{"compound": "LiBa3N", "space_group": "P63/mmc", "system": "In substituting for Li, 1 in 6", "method": "PBEsol", "density of electronic states g(E) within roughly 0.4 eV on either side of the Fermi level [states/eV per atom]": 0.786}
{"compound": "TaSnSe4", "space_group": "P-3m1, trigonal", "system": "neutral Sn vacancy (V_{Sn}), 24-atom cell", "method": "optB88-vdW", "density of electronic states g(E) within roughly 0.4 eV on either side of the Fermi level [states/eV per atom]": 0.628}